KNa2Tl3Br6 [C2/m] / r2SCAN+rVV10 / average Bader volume per K atom 20.8 Å³ / average Bader volume per Na atom 10.0 Å³ / average Bader volume per Tl atom 32.7 Å³ / average Bader volume per Br atom 41.3 Å³
Cs2CuF4 [I4/mmm, No. 139] / DFT (r2SCAN) / cell volume per atom 24.4 Å^3/atom
TiMoZn4 [F-43m, No. 216] / DFT (r2SCAN) / interband contribution to ε_2 at 3 eV 16 / interband contribution to ε_2 at 5 eV 9.2
Sc6Co2Pt [Immm, No. 71] / DFT (r2SCAN) / elastic stiffness constant C11 147 GPa / elastic stiffness constant C12 54.8 GPa / elastic stiffness constant C13 60.8 GPa / elastic stiffness constant C22 123 GPa / elastic stiffness constant C23 82.2 GPa / elastic stiffness constant C33 128 GPa